Crystal, Symmetry, Case, Theory, Lattice component of thermal conductivity (κl) [W/(m·K)], κ_lat without phonon-isotope scattering [W/(m·K)], κL at 100 nm grain size [W/(m·K)], Lattice thermal diffusivity αL [mm²/s], Constant-volume heat capacity [MJ/(m³ K)], Heat-capacity-weighted relative anharmonic linewidth (% of phonon frequency)
monoclinic MnCuAg₂O₄, "P2/m, monoclinic", at 300 kelvin, r²SCAN+U, 13, 14, 9.4, 4.9, 2.75, 1.6